When W_Hf-Sn_Hf in monoclinic hafnium oxide in #14 (charge 0, spin 1, about C1 symmetry, nucleus: Hf with 7 O at 2.05 to 2.25 Å, 3.42 Å from the atom with the most spin) is calculated with PBEsol on HSE06 geometries, the site spin magnetisation (Voronoi-cell integration) is 0.010 electrons.
When Al_Si-Al_Si in 4H-silicon carbide (4H polytype, charge 0, spin 1, on the quasi-cubic site of Si and the quasi-cubic site of Si, about Cs symmetry, nucleus: Si with 4 C at 1.86 to 1.90 Å, 3.75 Å from the atom with the most spin) is calculated with HSE (remark: the ground state is unsure; probably depends on the cell's size), the site spin magnetisation (Voronoi-cell integration) is 0.004 electrons, the s contribution to the site's PAW-sphere spin magnetisation is -0.002 electrons, the l = 1 component of the spin population in the atom's PAW sphere is 0.001 electrons and the d-orbital spin population in the atom's PAW sphere is 0.008 electrons.